Simulation summary

RPBE predicts that the (101) surface of CrFe3As4 (Pm) has an adsorption energy of H by RPBE of -0.20 eV.
RPBE predicts that the (101̄4) surface plane of sodium zinc arsenide (NaZn₄As₃) (R3̄m, rhombohedral) (remark: relaxed again to a volume 8% larger than its try's) has an adsorption energy of H by RPBE of 0.64 eV.